DFT results

Li4Al3GaSe8 (I-4m2); rSCAN (remark: doubtful: it includes the strain energy of another functional's geometry); formation energy from the elements -1.19 eV atom⁻¹
RaPtCl6 (R-3m); PET-MAD-S 1.6 (machine-learned potential); formation energy from the elements -1.53 eV atom⁻¹
Cu3AlTe4 (I-42m); PBEsol; formation energy from the elements -0.15 eV atom⁻¹
YScAs (P4/nmm); HSE06 (remark: doubtful: it includes the strain energy of another functional's geometry); formation energy from the elements -1.20 eV atom⁻¹
SrNi2Ga2 (P4/nmm); SevenNet-l3i5 (machine-learned potential); formation energy from the elements -0.41 eV atom⁻¹
NaAgGa2Te4 (I-4); LDA (remark: doubtful: it includes the strain energy of another functional's geometry); formation energy from the elements -0.33 eV atom⁻¹
Rh2ZnIn2 (P4/mbm); r2SCAN+SOC (remark: doubtful: it includes the strain energy of another functional's geometry); formation energy from the elements -0.44 eV atom⁻¹
TaRhNiZn (I-4m2); r2SCAN; formation energy from the elements -0.43 eV atom⁻¹